Rh (Fm-3m), in shear on (111) along [11-2], other stresses relaxed
functional: PBEsol
true shear stress (at 1.4% shear strain): 2.10 GPa
true shear stress (at 3.5% shear strain): 5.07 GPa
true shear stress (at 7% shear strain): 9.34 GPa
true shear stress (at 10.5% shear strain): 12.3 GPa
true shear stress (at 12.2% shear strain): 13.2 GPa
true shear stress (at 14% shear strain): 13.7 GPa